Simulation summary

Within PBEsol on r²SCAN geometries, one impact of a neutral 75 eV Ar atom on Si(100)-(2×1):Cl with one Cl per dimer Si atom (normal incidence, aimed 0.1 Å from the highest atom (Cl), path passing 0.10 Å from Cl 1.9 Å above the top and 0.67 Å from Si at the top, slab at 0 K) (remark: not checked against measurements; the slab is thin for this impact; not converged with the k-mesh; a longer run might end differently; one trajectory, not a mean) is found to have a lasting energy change (of the relaxed slab and whatever left it, at rest, over the untouched slab and the free projectile) of 14.61 eV. One impact of a neutral 25 eV Ar atom on hydroxylated α-cristobalite SiO2(101) surface (4.9 ≡Si–OH per nm²) with HCl added at 4.9 per nm² (normal incidence, aimed 0.1 Å from the highest Si atom, on a line passing 1.42 Å from Cl 2.3 Å above the top and 0.07 Å from H 0.8 Å above the top, slab at 0 K) was studied in r²SCAN+rVV10 on r²SCAN geometries (remark: not checked against measurements; one trajectory, not a mean), where its lasting energy change (of the relaxed slab and whatever left it, at rest, over the untouched slab and the free projectile) equals 1.24 eV.